Computed values

Compound	Symmetry	Functional	Ratio of absorption cross-section to particle volume for a small sphere suspended in water at wavelengths of 400 to 700 nm [μm²/μm³]	Ratio of absorption cross-section to particle volume for a small sphere suspended in water at wavelengths of 700 to 1350 nm [μm²/μm³]
cubic Cu1 Mg1 Ni1 Zn1	F4̄3m	r²SCAN	23	4.2
monoclinic Ag2 Au8 Rh1	C2/m	r²SCAN	22	3.5
tetragonal Mo1 Pd1 Ta2	P4/mmm	r²SCAN	9.7	5.3
monoclinic As1 Na2 S2	C2/m	r²SCAN	11	13
Pd4Au3Zn2	C2/m	r²SCAN	20	5.3
CuRh2Se4	Fd-3m	r²SCAN	13	4.3
trigonal P2 Se1 Y3	P3̄m1	r²SCAN	7.4	20
tetragonal Ag1 O1 Sc1 Y2	P4/mmm	r²SCAN	24	6.5
orthorhombic Au2 In8 Ir3	Cmmm	r²SCAN	18	5.6
Sr3Ta2O7	I4/mmm	r²SCAN	23	30
orthorhombic Hf1 Nb14 Zr1	Cmmm	r²SCAN	15	3.4
trigonal Au2 Pt1 Zn7	P3m1	r²SCAN	22	1.5
orthorhombic Ir1 Mg8 Zn2	Imm2	r²SCAN	13	3.4
hexagonal In3 Ni2 Pt1 Y3	P6̄2m	r²SCAN	16	6.9
Y3Mg3Pd2Ga	P-62m	r²SCAN	20	5.6
orthorhombic Au1 Nb4	Fmmm	r²SCAN	13	3.3
orthorhombic Ca1 Rh1 Zn1	Imma	r²SCAN	21	5.4
Sc2MgAg3	P-3m1	r²SCAN	29	7.4
tetragonal As5 Ba2 Cu6	I4/mmm	r²SCAN	22	12
hexagonal Al2 Au2 In1	P6₃/mmc	r²SCAN	13	3.7
rhombohedral Au1 Ni3 Sc4	R3̄m	r²SCAN	22	10
trigonal C2 Hf1 Se2 Zr3	P3m1	r²SCAN	21	5.6
Hf5Zn4Al	P4/mmm	r²SCAN	13	4.0
Mn2CrGa	P4/mmm	r²SCAN	16	6.1
C40 WAl₂	-	r²SCAN	16	6.0
tetragonal Cr1 Mn1 Ta4	P4/mmm	r²SCAN	8.9	4.4
hexagonal Al3 Cu2 Pd1 Y3	P6̄2m	r²SCAN	18	7.8
tetragonal Co1 Hf3 Ni2	P4/mmm	r²SCAN	16	8.4
rhombohedral Fe3 Ge2 Ti2	R3m	r²SCAN	9.5	4.0
Pt2InSn	Pmmn	r²SCAN	18	7.3
LaSc2MgAu4	R-3m	r²SCAN	30	3.4
tetragonal Co4 Ge6 Ti1	I4̄2m	r²SCAN	10	4.9